Simulation summary

monoclinic potassium silver plutonium bromide (KAgPuBr₅) (space group C2/c) by r2SCAN+U → site moments (Pu) 4.82 μB
RhPd7Pt4 (space group P-3m1) by DFT (r2SCAN) → site moments (Rh) 1.11 μB